First-principles data

* corundum (alumina), Ru_Al defect, net spin 1 μB at charge -4 and 0 μB at charge -5: HSE06 (remark: one charge is never the lowest (negative U); an unsure charge correction) mass-weighted displacement ΔQ between the charge states (-4/-5) 1.89 amu^½ Å, largest displacement of an atom between the charge states (-4/-5) 0.21 Å
* the reaction CCHCH2CCCH2CH2CO* + O* → CCHCHCCCH2CH2CO* + OH* on Ru(0001): r²SCAN+rVV10//rev-vdW-DF2 (remark: the same calculation in rev-vdW-DF2 missed its lab check) activation barrier from the separately adsorbed reactants 1.60 eV
* Al on N's site in a stack of monoclinic HfO2(010) between TiN(001) electrodes, 2.4 Å from the electrode's outer plane at interface 1, at a site bonded to 5 Ti, 9.4×10¹³ per cm²: r2SCAN (remark: one site in one model; the defect moves or rebonds away from this site) length of the Al atom's shortest bond, to O 1.84 Å, Bader charge of the Al atom 2.52 e
* charge-compensated Fe-doped tetragonal HfO2 (P42/nmc) with Fe on 18.8% of cation sites and vacancies on 4.69% of O sites, stress-free, one quasi-random Hf26Fe6O61 cell: r²SCAN+rVV10 (remark: the tetragonal cell is distorted, and is tetragonal only on average) volume per cation site 32.45 Å³, net spin moment of the cell (from a start with parallel spins) 30 μB